- Cu2C3S3 (space group P-1), Si substituting for C (site 3 of 3), 16.7% Si: LDA N(E) within ~0.4 eV of E_F 0.258 states/eV per atom
- Sb2 Sn1 Te4 (space group R-3m), Li-for-Sn substitution, substitution level 1/4: r2SCAN+rVV10 computed widest band gap in the vicinity of the Fermi level 0.551 eV, computed energy gap between occupied and unoccupied states 0.000 eV
- K3 Nb1 O2 S2 (space group Fmm2): HSE06 length of lattice vector a 9.357 Å, b 10.36 Å, unit-cell parameter c 9.155 Å, density 2.292 g/cm^3, mean NN distance 2.290 Å, nearest-neighbor distance averaged over S atoms 2.341 Å
- Hf1 S2 Sn1 Te2 (space group P3m1), neutral vacant S site (site 1 of 4), 36-atom host supercell: r2SCAN+D3(BJ) N(E) within ~0.4 eV of E_F 0.388 states/eV per atom
- C1 Fe3 Zn1 (space group Pm-3m), Au-for-Zn substitution, substitution level 1/8: MS1 N(E) within ~0.4 eV of E_F 0.789 states/eV per atom, spin polarization around the Fermi energy -33.22 %, max. atomic spin moment m_s 2.355 μB
- Pd1 Rh1 Se3 (space group R-3), Sc-for-Rh substitution, substitution level 1/6: PBEsol N(E) within ~0.4 eV of E_F 0.556 states/eV per atom
- Ag2 Mg1 Se4 Ti1 (space group I-4), neutral vacant Se site, pure-element reservoirs, 32-atom supercell: LDA (remark: doubtful: it includes the strain energy of another functional's geometry) formation enthalpy 3.35 eV
- (110) Ir4 Ru1 Y5 surface (space group P4/mmm), d_slab = 9.6 Å: HSE12s computed band gap 0.00 eV
- Al2 Co1 Nb1 (space group Fmmm): r2SCAN net spin moment 0.90 μB per atom
- Rb2Zn3O4 (space group C2/c), neutral Zn vacancy (site 2 of 2), 36-atom cell: DD-PBE0 computed widest band gap in the vicinity of the Fermi level 2.190 eV, computed energy gap between occupied and unoccupied states 1.285 eV, total spin moment per cell 2 μB, max. atomic spin moment m_s 0.636 μB
- In3 O2 Sr7 (space group P2/m), Zn-for-In substitution (next to 2 In and 10 Sr), substitution level 1/6: PBEsol N(E) within ~0.4 eV of E_F 0.503 states/eV per atom
- Mn2CoGa (space group F-43m), V substituting for Co, 1 in 8: PBEsol (remark: doubtful: the cells may be in different spin or electronic states, so their differences needn't come from the stated change) substitution energy E_sub 1.01 eV
- B1 LuS: PET-MAD-S 1.6 (machine-learned potential) isotropic shear modulus μ (Hill approximation) 53.84 GPa, E_Hill 138.0 GPa, c11 266.0 GPa, c12 25.11 GPa, c44 29.24 GPa, Voigt-Reuss-Hill Poisson ratio ν_VRH 0.282
- (001) Au1 Cu5 Pt6 surface (space group Immm), d_slab = 11.6 Å: MACE-MPA-0 (machine-learned potential) E_surf 1.81 J m⁻²
- Al1 Ni1 (space group P-3m1), neutral O at an interstitial site, 54-atom host supercell: LDA N(E) within ~0.4 eV of E_F 1.115 states/eV per atom, spin polarization around the Fermi energy -0.55 %, total spin moment per cell 0.149 μB, max. atomic spin moment m_s 0.014 μB
- Al1 Pd6 Sn2 (space group P-62m): r2SCAN length of lattice vector a 7.019 Å, unit-cell parameter c 3.436 Å